isolated slab with 5 metal-atom layers built from bulk P42/nmc Hf0.5Zr0.5O2 in the (101) orientation, 1 NH3 adsorbed on each side of the slab per 45 Å² cell, Hf and Zr on alternating planes, indexed to a 3.6 × 3.6 × 5.2 Å bulk cell; one-shot HSE06 on r2SCAN+rVV10 orbitals and geometries (remark: not checked against measurements; it may have no barrier to the lower form; sensitive to the arrangement of H; only metastable); ionization energy shift with respect to the bare film (referenced to the bulk band edge, average of both faces): -1.44 eV
a free-standing (100) film of 6 cation layers cut from monoclinic (P21/c) ZrO2, with 1 HF taken up on each face per 28 Å² cell; one-shot HSE06 on r2SCAN+rVV10 orbitals and geometries (remark: not checked against measurements; sensitive to the arrangement of H); ionization energy shift with respect to the bare film (referenced to the bulk band edge, average of both faces): 0.45 eV
isolated slab with 8 metal-atom layers built from bulk ferroelectric Pca21 HfO2 in the (101) orientation, c-axis polarization, 3 NH3 added to each side of the slab, in-plane cell area 36 Å²; one-shot HSE06 on r2SCAN+rVV10 orbitals and geometries (remark: not checked against measurements; it may have no barrier to the lower form; some molecules are loosely bound and turn easily; sensitive to the arrangement of H; only metastable); ionization energy shift with respect to the bare film (referenced to the bulk band edge, average of both faces): -1.34 eV